DFT results

orthorhombic Co₂Fe₃Rh [Pmma], uniaxial strain ε = +0.8% along [001] by GGA-PBE -> calculated band gap 0.00 eV